DFT results

LaIr₃Ge₂ (P6/mmm, No. 191)
functional: MACE-MPA-0 (machine-learned potential)
remark: without LO-TO splitting
highest-frequency Γ mode without LO–TO splitting: 230 cm^-1

B20 cobalt monosilicide, +1% biaxial strain in the (001) plane, other dimensions held
functional: PET-OMAD-S (machine-learned potential)
lowest zone-center optical phonon frequency (negative if imaginary): 173.1 cm^-1

Zr₃S₅Se, freestanding sheet
functional: PET-OMAD-S (machine-learned potential)
mean 2D Young's modulus: 66.22 N/m

CSi3 (R3m), -2.4% biaxial strain in the (0001) plane
functional: GGA-PBEsol
atomic volume: 14 Å^3/atom